Calculated properties

We ran scalar-relativistic r2SCAN on the isolated neutral Sn–Hg diatomic system (lowest-lying state found, unrestricted orbitals) and found that its expectation value of S² (0.4 Å apart) is 2.01, its expectation value of S² (0.45 Å apart) is 0.00, its expectation value of S² (0.5 Å apart) is 0.00, its expectation value of S² (0.6 Å apart) is 2.01, its expectation value of S² (0.7 Å apart) is 0.00 and its expectation value of S² (0.8 Å apart) is 0.00.

We ran scalar-relativistic r2SCAN on a system of two uncharged B atoms in free space (lowest-lying state found, unrestricted orbitals) and found that its expectation value of S² (0.6 Å apart) is 0.00, its expectation value of S² (0.7 Å apart) is 0.00, its expectation value of S² (0.8 Å apart) is 0.00, its expectation value of S² (0.9 Å apart) is 0.00, its expectation value of S² (1 Å apart) is 6.00 and its expectation value of S² (1.1 Å apart) is 6.00.